- TiSn2C3 (P3m1): DFT (PBE) density of electronic states g(E) within roughly 0.2 eV on either side of the Fermi level 0.503 states/eV per atom
- rock-salt vanadium nitride (Fm-3m, #225): DFT (PBEsol) density of electronic states g(E) within roughly 0.2 eV on either side of the Fermi level 0.793 states/eV per atom
- FeCo3 (Pmm2, #25), -3% (010) biaxial strain: DFT (PBE) density of electronic states g(E) within roughly 0.2 eV on either side of the Fermi level 1.093 states/eV per atom, ⟨v_F⟩ 2.322 10⁵ m/s, spin polarization near E_F -67.27 %, largest local spin magnetic moment μ_spin 2.453 μ_B, elastic strain energy 30.05 meV per atom, average in-plane normal stress (+ tensile, − compressive) -15.57 GPa
- TiFeO3 (R3c, #161), +1.5% (0001) biaxial strain: DFT (PBEsol) (remark: doubtful) density of electronic states g(E) within roughly 0.2 eV on either side of the Fermi level 0.424 states/eV per atom, spin polarization near E_F -99.99 %
- ordered Sn0.3Ge0.7 (R3m, #160), +2.25% (0001) biaxial strain: DFT (PBEsol) density of electronic states g(E) within roughly 0.2 eV on either side of the Fermi level 0.111 states/eV per atom, elastic strain energy 9.626 meV per atom, average in-plane normal stress (+ tensile, − compressive) 2.312 GPa
- Cd5Sn (R32, #155), (0001) plane strained biaxially by +2%, remaining dimensions unchanged: DFT (PBE) density of electronic states g(E) within roughly 0.2 eV on either side of the Fermi level 0.440 states/eV per atom, average in-plane normal stress (+ tensile, − compressive) 1.875 GPa
- Pd4Pt2Si3 (Amm2, #38): DFT-LDA density of electronic states g(E) within roughly 0.2 eV on either side of the Fermi level 0.189 states/eV per atom
- CdGeCO (P3m1, #156): RPBE density of electronic states g(E) within roughly 0.2 eV on either side of the Fermi level 0.629 states/eV per atom, ⟨v_F⟩ 3.022 10⁵ m/s
- delta′-niobium nitride (P6_3/mmc, #194), (0001) plane strained biaxially by +1.6%, remaining dimensions unchanged: DFT (PBEsol) density of electronic states g(E) within roughly 0.2 eV on either side of the Fermi level 0.219 states/eV per atom, ⟨v_F⟩ 4.725 10⁵ m/s, elastic strain energy 13.61 meV per atom, average in-plane normal stress (+ tensile, − compressive) 12.51 GPa
- CoPdNi2 (C2/m, #12), under uniaxial strain of +1% in the [100] direction: DFT (PBEsol) density of electronic states g(E) within roughly 0.2 eV on either side of the Fermi level 1.187 states/eV per atom, ⟨v_F⟩ 2.677 10⁵ m/s, spin polarization near E_F -74.27 %, largest local spin magnetic moment μ_spin 1.824 μ_B, elastic strain energy 1.034 meV per atom, uniaxial stress σ (positive in tension) 2.954 GPa
- VNbS4, 2D slab, under an in-plane biaxial strain of +2%: optB86b-vdW density of electronic states g(E) within roughly 0.2 eV on either side of the Fermi level 0.661 states/eV per atom, spin polarization near E_F -30.99 %, largest local spin magnetic moment μ_spin 0.773 μ_B
- hcp indium: DFT (PBE) density of electronic states g(E) within roughly 0.2 eV on either side of the Fermi level 0.475 states/eV per atom, ⟨v_F⟩ 13.35 10⁵ m/s, modulus of rigidity (Hill average) 2.77 GPa, aggregate Young's modulus Y (VRH) 8.10 GPa, c11 34.52 GPa, c12 32.24 GPa [expt.: In (A6 (tetragonal), I4/mmm): shear modulus 3.63 GPa; In (A6, I4/mmm): Young's modulus 10.6 GPa]
- TaAs2 (I4/mmm): r2SCAN meta-GGA density of electronic states g(E) within roughly 0.2 eV on either side of the Fermi level 0.435 states/eV per atom, ⟨v_F⟩ 9.156 10⁵ m/s
- RuNiCu (Fmm2, #42): DFT (PBE) density of electronic states g(E) within roughly 0.2 eV on either side of the Fermi level 1.452 states/eV per atom, ⟨v_F⟩ 2.565 10⁵ m/s
- CaPd2As2 (I4/mmm, #139), +3% (001) biaxial strain: DFT (PBEsol) density of electronic states g(E) within roughly 0.2 eV on either side of the Fermi level 0.370 states/eV per atom, elastic strain energy 10.12 meV per atom, average in-plane normal stress (+ tensile, − compressive) 2.904 GPa
- Al3Fe (Pm-3m, #221), -2.4% (110) biaxial strain: DFT (PBE) (remark: doubtful) density of electronic states g(E) within roughly 0.2 eV on either side of the Fermi level 0.729 states/eV per atom, ⟨v_F⟩ 3.632 10⁵ m/s, elastic strain energy 12.81 meV per atom, average in-plane normal stress (+ tensile, − compressive) -6.376 GPa
- TiSSe (P3m1, #156): DFT-LDA density of electronic states g(E) within roughly 0.2 eV on either side of the Fermi level 0.261 states/eV per atom, ⟨v_F⟩ 3.923 10⁵ m/s
- MnCoTi2O6 (R3, #146): SCAN density of electronic states g(E) within roughly 0.2 eV on either side of the Fermi level 0.336 states/eV per atom, spin polarization near E_F 100 %, largest local spin magnetic moment μ_spin 3.983 μ_B
- MnNiAl2 (P4/mmm, #123): r2SCAN meta-GGA density of electronic states g(E) within roughly 0.2 eV on either side of the Fermi level 0.547 states/eV per atom, ⟨v_F⟩ 4.669 10⁵ m/s, spin polarization near E_F -8.66 %, largest local spin magnetic moment μ_spin 2.689 μ_B
- dicalcium nitride (R-3m, #166), in the Sr2N lattice: r2SCAN meta-GGA density of electronic states g(E) within roughly 0.2 eV on either side of the Fermi level 0.267 states/eV per atom, ⟨v_F⟩ 5.403 10⁵ m/s
- body-centered cubic rubidium: AM05 density of electronic states g(E) within roughly 0.2 eV on either side of the Fermi level 0.901 states/eV per atom, ⟨v_F⟩ 7.409 10⁵ m/s
- tantalum disulfide, 2D slab, under an in-plane biaxial strain of -0.8%: DFT (PBE) density of electronic states g(E) within roughly 0.2 eV on either side of the Fermi level 0.744 states/eV per atom, elastic strain energy 2.083 meV per atom, average in-plane stress σ_2D (+ tensile, − compressive) -1.295 N/m
- ordered Sn0.5Si2Ge1.5C (Cm, #8), +2% (001) biaxial strain: GFN1-xTB (tight binding) density of electronic states g(E) within roughly 0.2 eV on either side of the Fermi level 0.040 states/eV per atom, elastic strain energy 7.486 meV per atom, average in-plane normal stress (+ tensile, − compressive) 3.280 GPa
- Ti2CuAl (Cmmm, #65), at 2 GPa: r2SCAN meta-GGA density of electronic states g(E) within roughly 0.2 eV on either side of the Fermi level 0.912 states/eV per atom, ⟨v_F⟩ 3.228 10⁵ m/s